the transition state of the gas-phase reaction HfCpCl3 + HOSiH2OSiH2OH → Hf(OSiH2OSiH2OH)Cl3 + CpH (singlet path; second reactant: a molecular model of a pair of neighbouring silanols; surface modeled: silica) was studied in ωB97X-D3(BJ) (remark: another of the model's groups binds in the highest saddle, which may lie too low), where its Hf-C distance (breaking bond) equals 2.53 Å, its MBO(Hf–C) for the breaking bond equals 0.76, its H-O distance (breaking bond) equals 1.23 Å, its MBO(H–O) for the breaking bond equals 0.38, its length of the forming Hf–O bond equals 2.09 Å and its Hf–O Mayer bond order (forming bond) equals 0.64.

a freestanding ZrO2 membrane with (111) faces and 8 cation layers, derived from the centrosymmetric Pbcn polymorph (orientation given in the axes of a 5.0 × 5.6 × 5.2 Å cell, both faces clean) was studied in r2SCAN+rVV10 (remark: not checked against measurements; the Pbcn crystal isn't quite a minimum; it may have no barrier to the lower form; only metastable), where its effective co-ordination number of cation layer 1, counting inwards from each face and averaging the two equals 4.9, its effective co-ordination number of cation layer 2, counting inwards from each face and averaging the two equals 5.8, its effective co-ordination number of cation layer 3, counting inwards from each face and averaging the two equals 5.8 and its effective co-ordination number of cation layer 4, counting inwards from each face and averaging the two equals 5.8.

The reaction 1/2 Cl2(g) → Cl(surface) on initially bare TiN(100), after adsorbing 16.8 Cl per nm² (0.71 nm² cell) was studied in r2SCAN+rVV10 (remark: not checked against measurements; a rebuilt layer, which a real surface needn't reach; the slab may be too thin), where its ΔE_r averaged over coverage from 0 to this value equals -1.77 eV and its mean energy of reaction for raising the coverage from 11.2 per nm² to this value equals -1.20 eV.

Within HSE06-D3//r2SCAN+rVV10, GeH2 adsorbed on the hydroxylated (0001) surface of α-Al2O3, with 15.3 bridging OH groups per nm² (not dissociated, surface concentration 0.73E14 cm-2) (remark: not checked against measurements) is found to have an E_ad (negative values indicate attraction to the surface) of -1.67 eV.

Within PBE0-D3(BJ)/SMD//B3LYP-D4 with no outer waters, the aqueous conversion of [Ru(C6H4O2)(H2O)4]⁺ (octahedral, doublet, ligand bound by 2 phenolic O) to [Ru(C6H5O2)(OH)(H2O)4]⁺ (octahedral, doublet, ligand bound by 1 phenolic O, protonated at phenolic O) (balanced by liquid water; ligand, in any protonation state: catecholate) (remark: not checked against measurements) is found to have a standard-state Gibbs free energy change (25 °C) of 34.7 kJ mol⁻¹.

Within HSE, Re substituting for Ga in InGaZnO4 (P2/m) (cation-ordered phase, lowest-total-energy configuration at each defect charge) (remark: it may have changed its form; not checked against measurements) is found to have a ΔE_f (q = +4, E_F = E_VBM) at a hydrostatic volume change ΔV/V_0 = +1.5% of -441 meV.

Within rev-vdW-DF2, Rh in place of one Ni atom 0.7 Å below the Si-terminated NiSi2(111) surface is found to have a height of Rh relative to the top atomic plane of the clean surface of -0.64 Å, an off-site relaxation distance of rhodium of 0.08 Å, a d_min(Rh–Si) of 2.39 Å, a Bader charge on Rh of -1.45 e and a maximum host-atom displacement of 0.08 Å.

The reaction C2H3O2* → CH3* + CO2 at a full inhibitor layer of acetic acid (bound by AcOH → C2H3O2* + ½ H2; 6.7 per nm²) on clean Cu(111) surface (lateral cell area: 1.48 nm²) was studied in transition-state theory on optB88-vdW//r2SCAN+rVV10 (remark: r2SCAN+rVV10 missed its lab check on layers' densities and losses; a surface atom is also pulled from its site; with estimated vibrations), where its Arrhenius activation energy of the forward reaction at 250 °C equals 2.28 eV, its log10 of the forward rate constant in s⁻¹ at 250 °C equals -8.8 and its log10 of the reverse rate constant in s⁻¹ at 250 °C equals 12.0.

Within DD-PBE0 on HSE06 geometries, a N interstitial in AlN (charge +2, spin 1/2, about C1 symmetry, nucleus: Al with 4 N at 1.86 to 1.90 Å, 4.46 Å from the atom with the most spin) (remark: the isotropic part lacks core polarization) is found to have a ²⁷Al isotropic hyperfine coupling constant of 5.43 MHz and a ²⁷Al anisotropic hyperfine constant b (A∥ = a + 2b) of 0.88 MHz.

Within r²SCAN, an In atom (bonded to 6 O; 3.71 Å from the defect) at an O vacancy (charge 0; the missing O was bonded to 1 In and 3 Ga; nearest metals Ga at 1.4 Å, Ga at 1.5 Å, Ga at 2.4 Å, In at 2.4 Å and Ga at 3.2 Å) in amorphous In-Ga-Zn oxide (In:Ga:Zn = 1:3:2) (remark: not checked against measurements; a learned potential made the glass; with the core hole its sign may differ) is found to have an initial-state ΔBE(In 1s) vs. the In mean in the defect-free film of 0.37 eV and an initial-state chemical shift of the In 1s XPS binding energy from the same atom's defect-free value of 0.19 eV.

The ligand transfer F* + HCl → Cl* + HF, which hands Cl to a top Hf atom (originally bonded to 5 F and 3 O) on fluorinated (-111)-oriented slab of monoclinic HfO2 with 18.3 × 10¹⁴ fluorine atoms per cm² (lateral cell area of 1.31 nm²) was studied in RPBE//r2SCAN+rVV10 (remark: r2SCAN+rVV10 missed its lab check on barriers; no saddle was found; the ligand ends on another atom; the starting site has a lower form; the surface is metastable, as it has a lower form), where its energy barrier from the adsorbed state equals 0.39 eV.

Within r2SCAN ΔSCF on r2SCAN+rVV10 geometries, a surface Zn atom (bonded to 3 O; 1.0 Å below the adsorbate-free surface's top heavy atom) beside the adsorbed product of the step Hf(NEtMe)4 → Hf(NEtMe)3* + NEtMe* on pristine wurtzite ZnO(10-10) (θ = 0.75 nm⁻²) (remark: its lab check passed, but had no case like this; its calibration, in a metal, may not carry over; the product may have lower forms) is found to have a Zn 2p3/2 binding energy (referenced to the vacuum level of the adsorbate-free surface, calibrated to one measured line) of 1026.80 eV.

the gas-phase reaction BH2(NHtBu) → BH + tBuNH2 was studied in transition-state theory on CCSD(T)//PBE0-D3(BJ) (remark: not checked against measurements; the saddle lies below the separated products), where its log10[k∞(200 °C)/s⁻¹] equals -35.0, its log10[k∞(300 °C)/s⁻¹] equals -25.9 and its log10[k∞(400 °C)/s⁻¹] equals -20.0.

polar o-ZrO2 with 9.38% of the cations replaced by Ge (cell and ions relaxed to zero stress, single Zr29Ge3O64 SQS cell, single-domain state, 1 along the long axis, 3 along P measured from the fluorite phase) was studied in r²SCAN (remark: not checked against measurements; the polar phase is strongly distorted), where its second-order elastic constant C11 equals 255 GPa, its second-order elastic constant C22 equals 367 GPa, its second-order elastic constant C33 equals 382 GPa, its second-order elastic constant C23 equals 136 GPa, its second-order elastic constant C13 equals 84 GPa and its second-order elastic constant C12 equals 111 GPa.

Within ωB97M-V//ωB97X-D3(BJ), gaseous MoCl4⁺ (cation of: molybdenum tetrachloride) is found to have a ground-state 2S + 1 value of 2.

vapor-phase Ge(SH)3 splitting into neutral Ge(SH)2 and SH fragments was studied in B2GP-PLYP-D3(BJ)//ωB97X-D3(BJ) (remark: not checked against measurements), where its bond dissociation energy at 0 K equals 1.33 eV.

the gas-phase reaction SiCl4(SMe2) → SiCl4 + Me2S was studied in PBE0-D3(BJ) (remark: not checked against measurements; a ligand is only loosely held), where its bond dissociation enthalpy at 298 K equals 11.9 kJ mol⁻¹ and its molar reaction entropy Δ_rS_m at 298 K and 1 bar equals 124 J/(mol K).

an R-stacked bilayer of trigonal prismatic MoSe2 with the top-layer anions directly above the bottom-layer metal atoms (stacking listed bottom to top, anions in uppercase) was studied in rev-vdW-DF2 (remark: not checked against measurements), where its valence band edge referenced to the upper vacuum level equals -5.379 eV and its CBM energy referenced to the top-surface vacuum level equals -4.198 eV.

Within binary-encounter-Bethe (BEB) theory on Hartree-Fock orbitals with an ωB97M-V threshold, gaseous CHF2CHF (name: 1,2,2-trifluoroethyl radical) (remark: not checked against measurements) is found to have a k_ion (Maxwellian electrons, k_BT = 2 eV) of 5.4e-17 m³/s, a k_ion (Maxwellian electrons, k_BT = 3 eV) of 4.7e-16 m³/s, a k_ion (Maxwellian electrons, k_BT = 5 eV) of 3.7e-15 m³/s and a k_ion (Maxwellian electrons, k_BT = 10 eV) of 2.7e-14 m³/s.

Within r2SCAN-D4/SMD//B3LYP-D4, neutral aqueous hydrolysis of Ga(OH)2(H2O)–PH2 (a cluster mimicking GaP) at the Ga–P bond (no further explicit waters, etchant at 1 mol/L, hydrolysis) (remark: this method missed its lab check; the metal has fewer neighbors than in many solids, so may react far more easily than its film; the metal may hold too few waters; ωB97M-V's barriers on metals are below measured ones) is found to have a ΔG‡ at 25 °C (maximum rise in G from the reactants or any prior minimum) of 64.3 kJ mol⁻¹ and a log10 of the per-bond transition state theory rate in s⁻¹ at 25 °C in pure H2O of 1.5.

the aqueous cleavage of the Si-Ge bond of Si(GeH3)(OH)2-GeH3 (a cluster model of SiGe) by HF2⁻ (3 further explicit waters, etchant at 1 mol/L, associative path) was studied in DLPNO-CCSD(T)/CBS//B3LYP-D4 plus ωB97M-V/SMD solvation (remark: this method missed its lab check; ωB97M-V's barriers for Ge and SiGe are far above those from measured etch rates), where its ΔG‡ at 25 °C (maximum rise in G from the reactants or any prior minimum) equals 59.7 kJ mol⁻¹ and its lg(k/s⁻¹) per bond from Eyring theory at 25 °C and c(etchant) = 1 mol/L equals 2.3.

Within HSE06 on r2SCAN geometries, an O atom (bonded to 1 In, 1 Ga and 1 Zn; 3.83 Å from the defect) at interstitial H (charge -1; as H on metal; nearest metals In at 1.8 Å, In at 2.0 Å, In at 2.9 Å, Zn at 3.0 Å and Zn at 3.0 Å) in amorphous In-Ga-Zn oxide (In:Ga:Zn = 1:1:2) (remark: such values missed their lab check; a learned potential made the glass; usually not the lowest form at this charge; includes a lasting rearrangement of the glass) is found to have a ¹⁷O quadrupole coupling constant (C_Q) of 5.72 MHz.

RuAl (Pm-3m) (uniaxial strain ε_zz, z ⊥ (111), ε_xx = ε_yy = ε_xy = 0) was studied in r²SCAN (remark: run without spin, though a magnetic state lies lower at the highest stress; past the first instability in r2SCAN), where its lowest vibrational frequency of a small supercell strained 18% in tension (rigid translations removed, imaginary shown as negative) equals -1.41 THz.

Within r²SCAN, an In atom (with a share of the trapped electrons; neighbours O at 2.21, 2.25, 2.33 and 2.35 Å; nearest metal Ga at 3.17 Å; 1.75 Å from the defect) at an O vacancy (charge 0; the missing O was bonded to 2 In and 1 Ga; nearest metals In at 1.8 Å, In at 2.3 Å, Ga at 2.6 Å, Ga at 3.0 Å and Ga at 3.3 Å) in amorphous phase of In-Ga-Zn-O with 3:2:1 cation stoichiometry (remark: such values missed their lab check, which had only other elements; a learned potential made the glass; it may ionize in a larger cell) is found to have a ¹¹⁵In C_Q of -178 MHz and an electric-field-gradient (EFG) asymmetry η of 0.70.